Simulation summary

compound & space group & method & result \\
\hline
CsRbS$_{12}$W$_{4}$ & F-43m & PBEsol & calculated density 4.588 g/cc; avg. NN distance r$_{NN}$ 2.516 angstrom; length of lattice vector a 12.47 angstrom; average distance from the S site to its 2 nearest neighbors 2.348 angstrom \\
Al$_{3}$O$_{6}$Sc & R3 & PBE & calculated density 3.886 g/cc; avg. NN distance r$_{NN}$ 1.900 angstrom; length of lattice vector a 4.958 angstrom; lattice constant c 13.36 angstrom; average distance from the Al site to its 6 nearest neighbors 1.946 angstrom \\